Computed values

With HLE16, we obtain for LiMnPO5 [P-1, #2] a magnetic moment per atom of 0.00 μB/atom. With HSE06, we obtain for GdY3Lu4O12 [Pm] a magnetic moment per atom of 0.35 μB/atom.